## GaN (P63mc) with Cl on 2.78% of the N sites (1.2×10²¹ cm⁻³), periodic array of neutral dopants, at the undoped r2SCAN lattice, no spin-orbit coupling
TASK on r²SCAN geometries results
remark: the same calculation in HSE06 missed its lab check
optical effective mass of the electrons: 0.624 m_e
unscreened plasma energy: 2.32 eV

## Cl-doped 2H-MoSe2 (P63/mmc) with 1.56% of Se sites substituted (5.0×10²⁰ cm⁻³), bulk van der Waals crystal, ordered neutral dopants, lattice fixed at undoped-host r2SCAN+rVV10 values, 3m site, without spin-orbit coupling
r²SCAN on r²SCAN+rVV10 geometries results
remark: the same calculation in HSE06 missed its lab check; another form is close in energy, and other methods may prefer it; the mass is rough, as the band is strongly mixed; the sampled k-points may miss some valleys
optical effective mass of the electrons: 0.739 m_e
unscreened plasma energy: 0.970 eV

## InAlP2:S (space group P-4m2) with S substituting 6.25% of P, [S_P] = 1.4×10²¹ cm⁻³, atomically ordered alloy, neutral dopants on a regular lattice, r2SCAN cell of the dopant-free crystal, SOC off
TASK on r²SCAN geometries results
remark: the same calculation in HSE06 missed its lab check; the sampled k-points may miss some valleys
optical effective mass of the electrons: 0.462 m_e
unscreened plasma energy: 2.01 eV

## Zn2SnO4 (P4122) with Sb replacing 12.5% of the Sn atoms, i.e. 1.5×10²¹ Sb atoms per cm³, neutral dopants in a periodic supercell, undoped r2SCAN lattice parameters, without SOC
HSE06 on r²SCAN geometries results
remark: this method missed its lab check
optical effective mass of the electrons: 0.440 m_e
unscreened plasma energy: 2.20 eV

## rutile GeO2 (P42/mnm) with H on 2.08% of the O sites (1.5×10²¹ cm⁻³), periodic array of neutral dopants, at the undoped r2SCAN lattice, no spin-orbit coupling
HSE06 on r²SCAN geometries results
remark: this method missed its lab check; the mass is rough, as the band is strongly mixed
optical effective mass of the electrons: 0.730 m_e
unscreened plasma energy: 1.68 eV

## BP (F-43m) with Sn on 6.25% of the B sites (2.7×10²¹ cm⁻³), periodic array of neutral dopants, at the undoped r2SCAN lattice, no spin-orbit coupling
HSE06 on r²SCAN geometries results
remark: this method missed its lab check
optical effective mass of the electrons: 0.430 m_e
unscreened plasma energy: 2.93 eV

## Hf-substituted GaN (P63mc, Ga-site dopant fraction 6.25%, dopant concentration 2.7×10²¹ cm⁻³), neutral dopants in a periodic supercell, undoped r2SCAN lattice parameters, without SOC
LAK on r²SCAN geometries results
remark: the same calculation in HSE06 missed its lab check; the mass is rough, as the band is strongly mixed
optical effective mass of the electrons: 0.747 m_e
unscreened plasma energy: 2.25 eV